[PBE0] Pt3S2Se4 (C2/m), -2.4% biaxial strain in the (001) plane: calculated band-gap energy = 0.63 eV
[PBEsol] NbW2C3 (P3m1, trigonal), P3m1 site ordering, fraction of unlike pairs = 17%: calculated band-gap energy = 0.00 eV